With MS2, we obtain for an As substitutional on Se in WSSe in P-3m1 (1 out of 8) (remark: doubtful: it includes the strain energy of another functional's geometry) a substitution energy of 1.6 eV.
Calculations on In3GaN4 in P3m1 with hybrid DFT (HSE06) yield a calculated widest gap near the Fermi level of 0.872 eV and a calculated gap between filled and empty levels of 0.872 eV.
Calculations on a free-standing 2D crystal of NbWS4 in Pmmn (1L nanosheet) with PET-MAD-S 1.6 (machine-learned potential) (remark: doubtful: it includes the strain energy of another functional's geometry) yield a formation energy of -1.1 eV/atom.
Calculations on In2Al3P5 in Imm2 with DFT-PBEsol yield a lattice constant a of 3.979 Å, a lattice constant b of 19.89 Å, a lattice constant c of 5.624 Å, a density of 3.474 g/cm³, a mean distance to the nearest neighbour of 2.399 Å and a shortest distance between two atoms of 2.366 Å.